D022 Al3Hf(112) with one adsorbed C atom per cell, 116 Å² surface cell | r2SCAN meta-GGA | mean Al-C bond length at the interface with the substrate, added-atom bonds only: 2.00 Å | mean Hf-C bond length at the interface with the substrate, added-atom bonds only: 2.31 Å